Formula  System  Functional  Remark  Thermodynamic charge transition level ε(-1/-2) referenced to the GaAs valence band maximum [eV]
O monovacancy near the interface of Al2O3-capped, Ga-terminated GaAs(001)  0.1 Å into the amorphous Al2O3 from interface 1, the upper cation-terminated (001) face of GaAs against Al2O3  TASK  one site in one model; a metastable level in HSE06; the same calculation in HSE06 missed its lab check  1.53